Formula & Space group & System & Theory & Remark & Result \\
\hline
LiLa2CuO2S2 & P-4m2 & Mg substituting for Cu, 1 in 4 & HSE06 & doubtful: it includes the strain energy of another functional's geometry & substitutional energy 0.87 eV \\
Zn6S2SeTe3 & Cm & - & HSE06 & - & mass per unit volume 5.132 g/cm^3; average nearest-neighbour interatomic distance 2.463 Å; a 13.65 Å; b-axis lattice constant 4.132 Å; cell length c 11.62 Å; lattice angle β of the conventional cell 115.0 degrees \\
CaPd4In2 & - & slab model of the (100) surface, about 12 Å thick (on the ordered crystal's own axes), with Ba for the outermost Ca & r²SCAN & - & mean density of states in a window of roughly ±0.2 eV centred on E_F 0.385 states/eV per atom \\
orthorhombic HfPd8Al2(001) surface & Immm & 12.2 Å film & MS-B86bl & doubtful: it includes the strain energy of another functional's geometry & surface energy γ 1.63 J/m² \\
K2AgAuTe2 & P-6m2 & (11-20) surface, 9.4 Å film & WC & - & ionization potential 4.29 eV \\
rhombohedral YZr2Zn9 & R-3m & - & HISS & - & theoretical electronic band gap 0.00 eV \\
orthorhombic Y5AgZn2 & Fmmm & neutral zinc antisite on the silver site, 32-atom cell & r2SCAN+SOC & - & mean density of states in a window of roughly ±0.4 eV centred on E_F 1.030 states/eV per atom \\
trigonal RbGaPH(11-20) surface & P3m1 & 5.9 Å film & PBEsol & - & surface energy γ 0.45 J/m² \\
Zn5SSe2Te2 & I-4m2 & - & r²SCAN & - & theoretical largest gap near E_F 1.590 eV; theoretical electronic gap between occupied and empty levels 1.590 eV \\
monoclinic Be4Hg2Zn2Te5Se3 & Cm & - & r²SCAN & - & electron effective mass 0.14 m₀ \\
orthorhombic CuAsSe(100) surface & Pnma & 11.6 Å film & PBEsol & - & surface energy γ 0.41 J/m² \\
orthorhombic Au2Zn2Al & Cmc2_1 & - & PET-OMat-S (machine-learned potential) & - & Voigt–Reuss–Hill shear modulus 27.14 GPa; Young's modulus (Voigt–Reuss–Hill average) 73.07 GPa; isotropic Poisson ratio (VRH) 0.346; polycrystalline longitudinal sound velocity 3.257 km s⁻¹; polycrystalline transverse sound velocity 1.581 km s⁻¹; Debye temperature from elastic constants 206.2 K \\